crystal & symmetry & system & method & remark & result \\
\hline
adsorbed IrCl3 on Ir(111) with preadsorbed Al at 11.6 atoms/nm² & - & 1.03 nm² surface supercell & rev-vdW-DF2 & this method missed its lab check on clean surfaces; an adsorbed state may be short-lived; it may split as it lands; the search may have missed a lower arrangement of the layer & adsorption energy, with more negative values meaning stronger binding -5.89 eV \\
amorphous Ga-Zn oxide (Ga:Zn = 1:2) & - & O atom (bonded to 3 Ga; 3.35 Å from the defect) at an O vacancy holding two H (charge +2; as one H on metal and a hydroxyl; the missing O was bonded to 1 Ga and 3 Zn; nearest metals Zn at 1.7 Å, Zn at 2.0 Å, Zn at 2.9 Å, Ga at 3.0 Å and Zn at 3.1 Å) & DFT (r2SCAN) & such values missed their lab check; a learned potential made the glass; includes a lasting rearrangement of the glass & ¹⁷O quadrupolar coupling constant C_Q 6.02 MHz; η (EFG) 0.30 \\
bixbyite indium sesquioxide & - & N-for-O substitution next to the H interstitial, spin state with total moment 1 μB for defect charge +1 and 0 μB for defect charge 0, metastable form of the defect at charge +1 & r2SCAN + one-dimensional multiphonon theory with HSE06 coupling & one charge is never the lowest (negative U); other routes probably dominate; depends on where the coupling is taken; such values missed their lab check badly, and real capture can be far faster & electron trapping cross-section at room temperature, direct multiphonon mechanism, trap charge +1 before capture 7.5e-17 cm² \\
molybdenum monophosphide & P$\bar{6}$m2 & Ta diffusing by the vacancy mechanism, substituting for Mo, as a complex with a vacant Mo site & RPBE on r2SCAN geometries & not checked against measurements; a structure wasn't relaxed in its final electronic state & solute–vacancy binding energy (positive = attractive) 0.08 eV \\
the aqueous conversion of [Ni(NH2OH)(OH)(H2O)4]⁺ (octahedral, triplet, ligand bound by 1 amine N, protonated at O on N) to [Ni(NH2OH)(OH)(H2O)4]⁺ (octahedral, triplet, ligand bound by 1 O on N, protonated at amine N) & - & ligand, in any protonation state: hydroxylamine & r2SCAN-D4/SMD//B3LYP-D4 with no outer waters & not checked against measurements & standard-state Gibbs free energy change (25 °C) 20.7 kJ mol⁻¹ \\
reaction of WCl$_{6}$ gas with 3 CH$_{3}$CH(CH$_{3}$)OH gas to form solid tungsten, 3 CH$_{3}$C(CH$_{3}$)O(g) and 6 HCl(g) & - & - & RPBE//rev-vdW-DF2 & this method missed its lab check, putting depositions too far uphill & ΔE$_{rxn}$ (electronic) 2.52 eV; free energy of reaction, ΔG$_{r}$, at 200 °C and a partial pressure of 1 bar for each gas -1.88 eV; free energy of reaction, ΔG$_{r}$, at 300 °C and a partial pressure of 1 bar for each gas -2.64 eV; free energy of reaction, ΔG$_{r}$, at 400 °C and a partial pressure of 1 bar for each gas -3.41 eV \\
rutile tin(IV) oxide & P4$_{2}$/mnm & missing O atom, M$_{tot}$ = 1 μ_B at q = +1, M$_{tot}$ = 0 μ_B at q = 0 & DD-r2SCAN & such values missed their lab check & vertical optical emission energy, conduction band to defect, charge +1 before capture 0.08 eV; E$_{abs}$ for electron photoemission to the conduction band from q = 0 (vertical) 1.87 eV; vertical optical emission energy, defect to valence band, charge 0 before capture 2.12 eV; vertical photoionization energy for hole emission from charge state +1 3.91 eV \\
wurtzite BeO & P63mc & F on O's site next to a vacancy of Be, charge -1 & DFT (r2SCAN) & such values missed their lab check, which had only other elements; functionals differ on Be's initial-state shifts & initial-state Be 1s core-level binding-energy shift relative to the perfect crystal, averaged over 3 atoms 2.1 Å from the defect center 0.10 eV; initial-state Be 1s core-level binding-energy shift relative to the perfect crystal, averaged over 3 atoms 2.8 Å from the defect center -1.04 eV; initial-state Be 1s core-level binding-energy shift relative to the perfect crystal, averaged over 2 atoms 3.2 Å from the defect center -1.07 eV; initial-state Be 1s core-level binding-energy shift relative to the perfect crystal, averaged over 2 atoms 3.4 Å from the defect center -1.11 eV \\
amorphous In-Zn oxide (In:Zn = 1:2) & - & In atom (bonded to 6 O at 2.11 to 2.27 Å) (the higher in coupling of 2 such), defect-free, quenched sample 3 & r2SCAN with semicore states & such values missed their lab check, which had only other elements; a learned potential made the glass & ¹¹⁵In quadrupolar coupling constant C_Q 197 MHz \\
gas-phase dissociative electron attachment e⁻ + TiEt4 → TiEt3 + C2H5⁻ & - & - & PBE0-D3(BJ)//ωB97X-D3(BJ) & not checked against measurements & thermochemical onset at 0 K 2.85 eV \\
bare Al(111) & - & ordered monolayer of the phosphonic acid C18H39O3P (R-PO(OH)2 → RPO3H* + ½ H2, R = octadecyl), 4.84 molecules per nm², 1 per cell & rev-vdW-DF2 & - & number of gauche defects in the tails 0 per cell; mean molecule–substrate bond count 2 per molecule; avg. bond length, adsorbate O to substrate Al 1.96 Å \\
C-doped GaP (F-43m, 3.9×10²⁰ cm⁻³, 1.56% of Ga sites substituted) & - & periodically repeated neutral dopants, lattice constants fixed at the undoped r2SCAN values, no SOC & LAK on r2SCAN geometries & not checked against measurements & calculated doping-induced band gap change between the host-like band edges -0.045 eV \\
the aqueous cleavage of the Hf-N bond of Hf(NH2)3-NHHf(NH2)3 (a cluster model of a nitrogen-rich nitride of Hf) by OH⁻ & - & 3 further explicit waters, etchant at 1 mol/L, hydrolysis & LC-ωPBE-D3(BJ)/SMD//B3LYP-D4 & this method missed its lab check; the change with temperature is unreliable; the metal has fewer neighbors than in many solids, so may react far more easily than its film; the metal may hold too few waters; ωB97M-V's barriers on metals are below measured ones; forms with a further bridge, which can be much lower, were left out & log₁₀(k$_{TST}$/s⁻¹) per bond (80 °C, [etchant] = 1 M) 4.5 \\
ordered Ga$_{0.5}$Al$_{0.5}$Sb & P$\bar{4}$m2 & N interstitial, ordered alloy, at the chemical-potential limit that minimizes the defect formation energy, μ_N = -2.87 eV referenced to the element & r2SCAN+rVV10 with HSE06 band edges & a lower state may be missing; not checked against measurements & formation energy in the +1 charge state with the Fermi level at the valence band maximum 4.01 eV; formation energy in the 0 charge state with the Fermi level at the valence band maximum 4.09 eV; formation energy in the -1 charge state with the Fermi level at the valence band maximum 4.72 eV; formation energy in the -3 charge state with the Fermi level at the valence band maximum 7.76 eV; formation energy (E$_{F}$ = E$_{g}$/2) 4.09 eV \\
overall reaction Mo(CO)6(g) + 6 SiH2I2(g) = MoSi2(s) + 4 SiHI3(g) + 6 CO(g) + 4 H2(g) & - & - & optB88-vdW//rev-vdW-DF2 & this method missed its lab check, putting depositions too far uphill & ΔE$_{rxn}$ (electronic) 3.62 eV; free energy of reaction, ΔG$_{r}$, at 200 °C and a partial pressure of 1 bar for each gas -0.89 eV; free energy of reaction, ΔG$_{r}$, at 300 °C and a partial pressure of 1 bar for each gas -1.74 eV; free energy of reaction, ΔG$_{r}$, at 400 °C and a partial pressure of 1 bar for each gas -2.58 eV \\
Si vacancy near the SiO$_{2}$/4H-SiC(1$\bar{1}$00) interface & - & interface 1, 5.5 Å deep in SiC (4H polytype), site with C coordination number 4 & DFT (r2SCAN) & one site in one model; a metastable level in HSE06; the defect moves or rebonds away from this site; the same calculation in HSE06 missed its lab check & position of the +1/-1 charge transition level relative to the valence-band maximum of 4H-SiC 1.51 eV \\
bixbyite scandium(III) oxide & - & Bi-for-Sc substitution, lattice site of multiplicity 8 and Wyckoff letter a, bonded to 6 O, bond lengths averaging 2.12 Å & DD-RSH-CAM & - & Bi–O nearest-neighbour bond length for charge +2 2.07 Å; Δr(Bi) from the lattice site, q = +2 0.00 Å; Bi–O nearest-neighbour bond length for charge 0 2.30 Å; Δr(Bi) from the lattice site, q = 0 0.01 Å; Bi–O nearest-neighbour bond length for charge -2 2.28 Å; Δr(Bi) from the lattice site, q = -2 0.62 Å \\
SiO$_{2}$(101) (α-cristobalite, single SiOH: 4.9 nm⁻²) & - & O atom (in C6H15HfO3; bonded to C and Hf; one of 3 alike) of the adsorbed product of the step O-H* + Hf(OEt)4 → O-Hf(OEt)3* + EtOH, θ = 0.61 nm⁻² & HSE06 ΔSCF on r2SCAN+rVV10 geometries & not checked against measurements; the product may have lower forms & core-level O 1s binding-energy shift (relative to O bonded to C and Hf in gaseous Hf(OEt)4, a mean over 4 such atoms) -0.02 eV \\
hexagonal lanthanum(III) oxide & P$\bar{3}$m1 & Co-for-La substitution, charge +2, spin 3, about Cs symmetry, nucleus: La with 7 O at 2.32 to 2.77 Å, 3.38 Å from the atom with the most spin, mean of 2 alike & DD-PBE0 on HSE06 geometries & hardly checked against measurements for such a metal; a lower, rearranged state exists; the isotropic part lacks core polarization & ¹³⁹La Fermi contact hyperfine coupling 5.51 MHz; anisotropic HF constant b of ¹³⁹La (defined by A∥ = a + 2b) 1.63 MHz \\
gas-phase reaction of Ir(hfac)(CO) with H$_{2}$O to give IrH(hfac)(OH)(CO) & - & hfac: hexafluoroacetylacetonate & transition-state theory with Eckart tunneling on PW6B95-D3(BJ)//ωB97X-D3(BJ) & the same calculation in ωB97M-V missed its lab check on rates; overstated, as the saddle lies below the reactants; may be far slower at low pressure & decadic logarithm of the reaction rate constant in cm³ per molecule per second at 100 °C in the high-pressure limit -9.3; decadic logarithm of the reaction rate constant in cm³ per molecule per second at 200 °C in the high-pressure limit -9.5; decadic logarithm of the reaction rate constant in cm³ per molecule per second at 300 °C in the high-pressure limit -10.0; decadic logarithm of the reaction rate constant in cm³ per molecule per second at 400 °C in the high-pressure limit -10.4 \\
Ga$_{2}$O$_{3}$ (amorphous) & - & reaction Ga-O + NH3 → Ga-NH2 + H-O of one molecule with one Ga-O bond, one 1.79 Å bond screened for low saddle-point and product energies, nearest neighbours 4 O for the attacked Ga and 2 Ga for the leaving O, whose bond angle is 103° & rev-vdW-DF2 on r2SCAN+rVV10 geometries & barely checked against measurements; a learned potential made the glass; other bonds change too; probably about 0.2 eV too low, to judge by coupled cluster on molecules; the search is unsure in glasses with a metal; the attacked bond doesn't fully break; includes a lasting rearrangement of the glass & E$_{TS}$ (vs. free gas + empty glass) -0.14 eV \\
O in fcc Au at the Σ = 11 symmetric tilt boundary, GB plane (113), rotation axis [1$\bar{1}$0] & - & solute concentration at the boundary of 1 atom/0.71 nm² & DFT-PBEsol & only its sign in r2SCAN was checked against measurements & Rice-Wang embrittlement energy per solute atom, signed negative for embrittlers and positive for cohesion enhancers, solute at its lowest-energy site on either fracture surface -1.20 eV \\
low-density a-InGaZnO$_{4}$ (ρ = 4.75 g/cm³) & - & O atom (neighbours Ga at 1.84 Å (which has 4 O), In at 2.09 Å (4 O), In at 2.14 Å (5 O); 2.75 Å from the defect) at an O vacancy (charge +2; the missing O was bonded to 2 In and 1 Ga; nearest metals In at 2.1 Å, In at 2.3 Å, Ga at 2.7 Å, Ga at 3.3 Å and Ga at 3.9 Å), 1 eV line broadening, absolute energy scale set by the measured peak of ZnO & LAK with a full core hole on r2SCAN geometries & not checked against measurements; a learned potential made the glass & oxygen K-edge photoabsorption cross section at peak 1 of 4 0.83 Mb; maximum cross-section σ$_{max}$ of O K-edge absorption peak 2 of 4 0.75 Mb; O K-edge absorption cross section at the 3rd of 4 peaks 0.79 Mb; σ$_{abs}$ at the 4th of 4 O K-edge maxima 0.42 Mb \\
the gas-phase ligand exchange WH3Cl2 + BH3 → WH4Cl + BH2Cl & - & - & CCSD(T)//ωB97X-D3(BJ) & not checked against measurements; strong spin-orbit coupling is left out & enthalpy change of the reaction at 298 K 56.7 kJ mol⁻¹ \\